DFT results

With DFT (PBEsol), we obtain for CaAg2GaS4 in I-42m, tetragonal a volume of 20.1 A^3/atom.
With DFT (PBEsol), we obtain for a ZrTiTe3(010) slab in P21/m, monoclinic (film thickness 9.5 Å) a calculated energy band gap of 0.00 eV.
Calculations on a Be2ZnSe3(010) slab in Cc, monoclinic (film thickness 16.9 Å) with BEEF-vdW yield a calculated energy band gap of 2.68 eV.
Calculations on the (100) surface of ZrRhAu in I4mm (8.5 Å film) with MGGAC yield a work function φ of 3.93 eV.
With hybrid DFT (HSE06), we obtain for Ta4CN3 in P-6m2, hexagonal an electronic DOS in a window of about ±0.2 eV centered on the Fermi energy of 0.260 states/eV per atom.
Calculations on the (010) surface of Ge3Se2Te in P21/m (8.1 Å film) with DFT (PBEsol) yield a calculated minimum direct band gap of 0.802 eV.
With DFT (PBEsol), we obtain for LaFeAl2O6 in R3, rhombohedral (remark: not the ground state) an elastic stiffness c33 of 330.0 GPa, an elastic stiffness c44 of 86.82 GPa, a max. atomic spin moment ms of 3.868 Bohr magnetons and a Poisson's ratio (Voigt–Reuss–Hill average) of 0.272.
Calculations on a Co2PdAl3(110) slab in P4/mmm, tetragonal (film thickness 4.0 Å) with r²SCAN+rVV10 yield a work function φ of 4.86 eV.
Calculations on a nanosheet of MnPSe4 in C2/m, monoclinic (1L) with DFT (PBEsol) yield an electronic DOS in a window of about ±0.2 eV centered on the Fermi energy of 0.248 states/eV per atom, a spin polarization around the Fermi energy of 4.67 % and a max. atomic spin moment ms of 2.586 Bohr magnetons.
With DFT (LDA), we obtain for a neutral missing silicon atom (site 7 of 8) in TiPt4Pd3Si8 in Pm, monoclinic (32 atoms per supercell, pure elements as reference) (remark: doubtful: it includes the strain energy of another functional's geometry) a formation energy of 1.97 eV.
With hybrid DFT (HSE06), we obtain for a Sc6Ag5Sn(001) slab in Immm, orthorhombic (film thickness 7.2 Å) (remark: doubtful: it includes the strain energy of another functional's geometry) a surface energy γ of 1.29 J/m².
Calculations on the (001) surface of Ca2SiO4 in C2/c (8.9 Å film) with SG4 yield an EA of 2.25 eV.